Calculated properties

atomic Cl adsorbed on Co(0001), with a full layer of H in fcc hollows, coverage 1.19 per nm² by vdW-DF2 => length of the shortest adsorbate-to-surface Cl-Co bond 2.51 Å